DFT results

[a collision-limit estimate on ωB97M(2)//PBE0-D3(BJ)] gas-phase reaction Ti(NMe2)3(OiPr) → Ti(NMe2)3 + OiPr (remark: not checked against measurements): upper-bound log10 k(p→∞) at 200 °C, with k in s⁻¹ = -31.2, upper-bound log10 k(p→∞) at 300 °C, with k in s⁻¹ = -22.3, upper-bound log10 k(p→∞) at 400 °C, with k in s⁻¹ = -16.1
[a collision-limit estimate on PBE0-D3(BJ)] gas-phase reaction Te(vinyl)Cl → TeCl + vinyl (remark: not checked against measurements; spin-orbit coupling is treated only roughly): upper-bound log10 k(p→∞) at 200 °C, with k in s⁻¹ = -9.8, upper-bound log10 k(p→∞) at 300 °C, with k in s⁻¹ = -5.0, upper-bound log10 k(p→∞) at 400 °C, with k in s⁻¹ = -1.6
[a collision-limit estimate on r2SCAN-D4//PBE0-D3(BJ)] gas-phase reaction Cu(NMe2) → Cu + NMe2 (remark: not checked against measurements): upper-bound log10 k(p→∞) at 200 °C, with k in s⁻¹ = -4.3, upper-bound log10 k(p→∞) at 300 °C, with k in s⁻¹ = -0.7, upper-bound log10 k(p→∞) at 400 °C, with k in s⁻¹ = 1.8
[a collision-limit estimate on PBE0-D3(BJ)] gas-phase reaction FeCp(SiH3)(CO)2 → FeCp(CO)2 + SiH3 (remark: not checked against measurements): upper-bound log10 k(p→∞) at 200 °C, with k in s⁻¹ = -6.7, upper-bound log10 k(p→∞) at 300 °C, with k in s⁻¹ = -2.2, upper-bound log10 k(p→∞) at 400 °C, with k in s⁻¹ = 1.0